First-principles data

Formula  Space group  System  Method  Theoretical E_gap [eV]  measured
NbVO₅  Cm, #8  biaxial ε_∥ = -0.8%, (001) plane  PBEsol  1.7  -
barium cuprate  Cmcm, #63  -  PBEsol+D3(BJ)  0.0  -
Pb3Nb2SnO9  Pm  -  r2SCAN  2.3  -
arsenic telluride  C2/m, #12  -  HSE06@PBE  0.5  band gap 1.0 eV (monoclinic, 0 K)